DFT results

- O-covered Ir(111) (0.25 ML, fcc sites, 2×2), Si atom (in Cl2Si; bonded to 2 Cl, and to O and Ir of the surface) of reacted Si2Cl6 (split into Cl2Si (on Ir and O), Cl3OSi (with O from the slab, on Ir) and Cl (on Ir)), coverage 0.98 per nm²: PBEsol ΔSCF on r2SCAN+rVV10 geometries (remark: not checked against measurements; other products may be lower) Si 2p3/2 CLS (reference: Si bonded to 3 Cl and Si in Si2Cl6 gas, adsorbate-free surface WF added) -1.89 eV
- gas-phase dissociation Zr(OMe)3(SMe) → Zr(OMe)2(SMe) + OCH3: r2SCAN-D4//ωB97X-D3(BJ) (remark: not checked against measurements) BDE at 0 K 4.69 eV
- amorphous Al2O3 slab with a coverage of 7.2 OH nm⁻², holding the Ru(dmbd)(CO)2 fragment left when Ru(dmbd)(CO)3 loses CO, reaction Ru(dmbd)(CO)2* + H2 → RuH(CO)2(dmbd·H)*, 1.11 nm² cell, gas at 10 Pa: transition-state theory on optB88-vdW//r2SCAN+rVV10 (remark: not checked against measurements; a higher saddle may lie on the way; an unconfirmed saddle; from a constrained structure, not a true saddle; one patch of a glass that a learned potential made; the product can fall back, so it assumes a further step that takes 1 s; the slab has a lower form) log10 of the site-normalised net rate (s⁻¹) at 150 °C, parallel reactions not considered -10.4, log10 of the site-normalised net rate (s⁻¹) at 250 °C, parallel reactions not considered -10.3, log10 of the site-normalised net rate (s⁻¹) at 350 °C, parallel reactions not considered -10.2, log10 of the site-normalised net rate (s⁻¹) at 450 °C, parallel reactions not considered -10.2
- amorphous SiO2 with 4.1 OH/nm², band of the O-H stretch of OH bonded to Si (2 modes per cell) at the reacting site before the step O-H* + SiPh(OMe)3 → O-SiPh(OMe)2* + MeOH, 1.5 nm² cell: DFT (PBEsol) (remark: such values missed their lab check in r2SCAN+rVV10; one small patch, and a learned potential made the glass) harmonic freq. (intensity-weighted avg.) 3742 cm-1
- reaction CHNH2* → NH2* + CH* on Si/Ti-terminated C54-TiSi2(131) (axes a < b < c): r2SCAN+rVV10//rev-vdW-DF2 (remark: not checked against measurements) reaction energy relative to isolated adsorbed species, without coadsorbate interactions -0.85 eV
- a-In–Ga–Zn–O with cation ratio In:Ga:Zn = 1:4:1, Ga atom (bonded to 6 O; 2.51 Å from the defect) at interstitial H (charge +1; as a hydroxyl; nearest metals Ga at 2.4 Å, Ga at 2.5 Å, Ga at 2.6 Å, Ga at 2.6 Å and In at 2.7 Å): LAK on r2SCAN geometries (remark: such values missed their lab check; a learned potential made the glass) quadrupole interaction constant C_Q of the ⁷¹Ga nucleus -12.2 MHz
- Si(100)-2×1 surface saturated with H–Si–Si–OH dimers, all oriented the same way within a row, C atom (bonded to 3 H and Al; one of 2 alike) of intact adsorbed AlMe2Cl, coverage 0.85 per nm²: r2SCAN on r2SCAN+rVV10 geometries Q_Bader of C (ground state) -0.71 e, Bader charge of C with the core hole (hole charge included) -1.39 e, Bader electron gain ΔN of the adsorbate in response to core ionization (overestimates the transferred charge) 0.08
- gaseous BH3(CO)⁺, doublet, rearranged, cation of: carbonyltrihydridoboron: ωB97X-D3(BJ) zero-point energy 0.967 eV, lowest harmonic vibrational frequency 327 cm-1, largest harmonic wavenumber 2811 cm-1
- rhombohedral aluminum fluoride, Ta replacing Al (Ta_Al): r2SCAN with HSE06 band edges (remark: an unsure finite-size correction) ZPL energy for electron capture by the +2 charge state 5.78 eV, dFC (electron capture, initial charge state +2) 1.58 eV, average phonon energy for electron capture in charge state +2 87 meV, lower limit on the Huang–Rhys factor for electron capture by a center of charge +2 18.2, classical barrier height Eb for radiationless electron capture at defect charge +2 2.79 eV, emission bandwidth at room temperature for electron capture by a center of charge +2 0.90 eV
- 4H-silicon carbide (space group P63mc, No. 186), Pt replacing Si (Pt_Si), in its lowest form at each charge: HSE06 hybrid DFT (remark: the spin is unsure; not checked against measurements) Fermi level above EV at which the stable charge state changes between 0 and -1, for a hydrostatic volume change of -1.5% 1.772 eV, Fermi level above EV at which the stable charge state changes between 0 and -1, for a hydrostatic volume change of +1.5% 1.730 eV, ε(0/-1) − E_VBM at -2% biaxial (001) strain 1.768 eV, ε(0/-1) − E_VBM at +2% biaxial (001) strain 1.612 eV, CTL (0/-1) from the valence band edge at -1% strain, [100] uniaxial loading, most favourable orientation 1.741 eV, CTL (0/-1) from the valence band edge at +1% strain, [100] uniaxial loading, most favourable orientation 1.742 eV
- bare Rh(111), surface Rh atom (bonded to 9 Rh, and to F of the adsorbate; level with the adsorbate-free surface's top heavy atom; one of 6 alike) beside reacted F2 (split into 2 × F (on Rh)), coverage 1.01 per nm²: r2SCAN ΔSCF on r2SCAN+rVV10 geometries (remark: its lab check passed, but had no case like this; other products may be lower) Rh 3d5/2 XPS peak position on a Fermi-referenced binding-energy scale calibrated with one measured line 306.84 eV, Rh 3d5/2 BE shift from the substrate signal -0.38 eV, initial-state contribution to the Rh 3d5/2 core-level shift relative to the substrate peak -0.38 eV, final-state component of the Rh 3d5/2 CLS (referenced to the substrate line) 0.00 eV
- Ir3CaSi7 (space group R-3c, No. 167), r2SCAN structure: r2SCAN with spin–orbit coupling specific Sharvin conductance, (0001) plane 0.162 ×10¹⁵ S/m², specific Sharvin conductance, (10-10) plane 0.237 ×10¹⁵ S/m², specific Sharvin conductance, (11-20) plane 0.240 ×10¹⁵ S/m², specific Sharvin conductance, (10-11) plane 0.228 ×10¹⁵ S/m²
- gas-phase dissociative ionization e⁻ + IrCp(C2H4)(CO) → IrCp(C2H4)⁺ + CO + 2 e⁻: ωB97M-V//ωB97X-D3(BJ) (remark: not checked against measurements; far from the other functionals) thermochemical threshold at 0 K 9.30 eV
- reaction NiCp2(g) + 2 SiH3Cl(g) → NiSi(s) + 2 CpH(g) + SiCl2(g) + 2 H2(g): RPBE//rev-vdW-DF2 (remark: this method missed its lab check, putting depositions too far uphill) reaction energy (electronic) -0.61 eV, ΔG_rxn (200 °C, each gas at 1 bar) -1.80 eV, ΔG_rxn (300 °C, each gas at 1 bar) -2.05 eV, ΔG_rxn (400 °C, each gas at 1 bar) -2.29 eV
- substitutional Sn at the Pt site 4.0 Å below the Si-terminated PtSi(011) surface, axes b < a < c: RPBE on rescaled rev-vdW-DF2 geometries (remark: the same calculation in rev-vdW-DF2 missed its lab check on pure metals; metastable, as a structure with a displaced host atom lies lower) substitutional defect formation energy with chemical potentials from solid α-Sn and solid Pt 3.80 eV
- boron nitride (BN) (space group P63mc, No. 186), four-layer cubic inclusion on (0001), both faces together: r2SCAN meta-GGA (remark: not checked against measurements) fault energy per unit area -453 mJ/m², unrelaxed fault energy -420 mJ/m²
- NiO (100) surface, no adsorbates, etch step CH3Cl(g) → CH3 (on 1 Ni) + Cl (on 1 Ni) (CH3Cl breaking its C-Cl bond), 1.38 nm² cell: transition-state theory on r2SCAN+rVV10 (remark: not checked against measurements; a structure isn't fully relaxed; its electronic state is in doubt; no Hubbard U) log10 of the rate per empty site in s⁻¹ for gas-phase reactant at 1 Torr crossing the barrier at 25 °C -14.8, log10 of the rate per empty site in s⁻¹ for gas-phase reactant at 1 Torr crossing the barrier at 250 °C -6.8, log10 of the rate per empty site in s⁻¹ for gas-phase reactant at 1 Torr crossing the barrier at 600 °C -2.2, log10 of the first-order rate constant in s⁻¹ for reaction of the adsorbed reactant at 25 °C -13.9, log10 of the first-order rate constant in s⁻¹ for reaction of the adsorbed reactant at 250 °C -1.9, log10 of the first-order rate constant in s⁻¹ for reaction of the adsorbed reactant at 600 °C 4.7
- the gas-phase reaction Zr(NMe2)4 → Zr(NMe2)3 + NMe2: PBE0-D3(BJ) initial-state Zr-N bond length for the ligand that is lost 2.056 Å, sum of Wiberg-Mayer bond orders to the leaving ligand 0.92, relaxed stretching force constant of the bond being broken 265 N/m, sum of Bader atomic charges over the leaving ligand in the reactant -0.60 e, De (frozen fragment geometries) 386 kJ/mol
- SiH2I2* → SiHI2* + H* on Ru/Si-terminated RuSi(110) with the CsCl structure: harmonic transition-state theory on r2SCAN+rVV10//rev-vdW-DF2 (remark: the same calculation in rev-vdW-DF2 missed its lab check on barriers; the barrier may be too low, as DFT didn't follow the whole path; it probably has a faster way to split; the saddle is mainly another motion than the bond's breaking) 200 °C forward rate constant, log10(k/s⁻¹) 9.7, 300 °C forward rate constant, log10(k/s⁻¹) 10.1, 400 °C forward rate constant, log10(k/s⁻¹) 10.5, log10 of the reverse rate coefficient in s⁻¹ per surface site at 300 °C, for unit coverages of the reacting species 6.3, reactive sticking coefficient at 300 °C (log10) 0.0
- gas-phase dissociative ionization e⁻ + ZnMe2(NH3) → ZnMe(NH3)⁺ + CH3 + 2 e⁻: ωB97M-V//ωB97X-D3(BJ) (remark: not checked against measurements) thermochemical threshold at 0 K 8.15 eV
- removal of one iodine atom from an isolated PdI2 molecule to leave PdI: CCSD(T)//ωB97X-D3(BJ) (remark: not checked against measurements; includes a large, rough spin-orbit shift) BDE at 0 K 1.72 eV
- magnesium oxide (MgO), N replacing O (N_O), charge -1, no free-carrier scattering: r2SCAN + T-matrix and Boltzmann transport (remark: this method missed its lab check on dopants that give free carriers; the defect's scattering is probably a little low) defect density required to reduce the lattice thermal conductivity by 10% at room temperature 2.4e+20 cm⁻³
- Ir + Pt system (two neutral atoms in free space), lowest electronic state found, head-on collision, by centre-of-mass energy: scalar-relativistic PBE0 (remark: not checked against measurements) internuclear separation at closest approach for E = 1000 eV 0.779 Å, internuclear separation at closest approach for E = 3000 eV 0.589 Å
- beta-Si3N4 (space group P63/m), S on N's site, 2c (on the threefold axis) N site, charge +1, no free-carrier scattering, 1e20 defects/cm³: r2SCAN + T-matrix and Boltzmann transport (remark: this method missed its lab check on dopants that give free carriers; the defect's scattering is probably a little low; this method makes the pure crystal's conductivity far too high) lattice thermal conductivity perpendicular to the c axis at room temperature 92.6 W/(m·K), κL ∥ c at room temperature 187 W/(m·K)
- fifth transition state in the aqueous cleavage of the Si-O bond of Si(OSiH3)3-OH (a cluster model of SiO2) by HF with HCl, 3 further explicit waters, etchant at 1 mol/L, its parts already together, associative path; at this point: Si-O breaks: ωB97M-V/SMD//B3LYP-D4 Si–O(leaving group) Wiberg bond index 0.23, IAO atomic charge at the Si centre 1.94 e, q_IAO(leaving O) -0.70 e
- P63mc ZnO containing 2.6×10²¹ cm⁻³ of Sn_Zn substitutional defects (6.25% of Zn sites), periodic array of neutral dopants, at the undoped r2SCAN lattice, no spin-orbit coupling: LAK on r2SCAN geometries (remark: not checked against measurements; one dopant per cell can't show mixed charge states) free-carrier-to-dopant ratio n_free/N_dop (carriers in host bands) 0.00
- W(110)–amorphous SiO2–W(110) junction with O added at an areal density of 1.8 nm⁻², Si atom (bonded to 3 O at 1.61 to 1.69 Å and 1 Si at 2.39 Å; 2.6 Å into the amorphous SiO2 from the electrode's outer plane) in a stack: r2SCAN ΔSCF (remark: atoms' shifts narrowly missed their lab check; one small model of the interface; the stack has a lower, rebuilt form; the shift's zero is unsure by a few tenths of an eV; the frozen core made Si's shifts 12% too large in test molecules) Si 2p binding energy shift relative to the average in amorphous SiO2 at 3 to 5.5 Å from the metal -1.26 eV
- Ba,W-codoped polar orthorhombic ZrO2 (Pca2₁) with 6.25% Ba and 6.25% W on the cation sites, stress-free, one quasi-random Zr28Ba2W2O64 cell, single domain, axis 1 the long one and 3 along the polarization as counted from fluorite: DFT-LDA (remark: not checked against measurements) elastic modulus C11 329 GPa, elastic modulus C22 351 GPa, elastic modulus C33 322 GPa, elastic modulus C23 139 GPa, elastic modulus C13 114 GPa, elastic modulus C12 146 GPa
- rutile tin dioxide (space group P42/mnm, No. 136), Mg at an interstitial site (Mg_i): r2SCAN with HSE06 band edges + a hydrogenic model with r2SCAN's band mass (remark: a lower state may be missing; the host's gap may be too narrow) E(2+/+) - E_VBM 2.75 eV, E_CBM - E(2+/+) 0.10 eV, E(+/0) - E_VBM 2.83 eV, E_CBM - E(+/0) 0.02 eV
- Pca2_1 HfO2 (111) slab in vacuum (8 cation layers), polar axis c, bare: r2SCAN+rVV10 (remark: not checked against measurements) average bond length of 2-fold coordinated O at the negative polar surface 1.98 Å, average Bader charge of 2-fold cation-coordinated oxygen at the negatively polarized surface -1.25 e, average bond length of 3-fold coordinated O at the negative polar surface 2.13 Å, average Bader charge of 3-fold cation-coordinated oxygen at the negatively polarized surface -1.33 e, average bond length of 4-fold coordinated O at the negative polar surface 2.19 Å, average Bader charge of 4-fold cation-coordinated oxygen at the negatively polarized surface -1.33 e
- clean (111) facet of Cu2O, ordered monolayer of the phosphonic acid C2H7O3P (R-PO(OH)2 → RPO3H* + H*, R = ethyl, H* on a surface anion), 3.23 molecules per nm², 1 per cell: BEEF-vdW on rev-vdW-DF2 geometries (remark: this kind of calculation missed its lab check; such changes were mostly too negative; a non-stoichiometric surface may be more stable; includes a rearrangement of the surface) Φ_coated − Φ_uncoated (step in E_vac at zero band bending) -0.87 eV
- Ru(0001), with a quarter layer of O in hcp hollows (2×2), C atom (bonded to 3 H and Hf, and to Ru of the surface) of intact adsorbed HfCp2Me2, coverage 0.99 per nm²: RPBE ΔSCF on r2SCAN+rVV10 geometries (remark: its lab check passed, but had no case like this; at best metastable, as a reacted form is lower) C 1s XPS peak position on a Fermi-referenced binding-energy scale calibrated with one measured line 284.04 eV